First-principles data

monoclinic HfO2(001) on amorphous SiO2, Hf atom (bonded to 4 O at 1.95 to 2.24 Å and 1 Hf at 3.16 Å; 1.7 Å from the defect's centre; 1.0 Å into the monoclinic HfO2 from the interface) at an O vacancy (charge -1; spin moment 1 μB; 0.8 Å into the monoclinic HfO2 from the interface) in a stack by PBEsol ΔSCF on HSE06 geometries (remark: atoms' shifts narrowly missed their lab check; one small model of the interface; the frozen core made Hf's shifts 21% too large in test molecules) -> initial-state part of the Hf 4f shift (relative to the same atom without the defect) -0.44 eV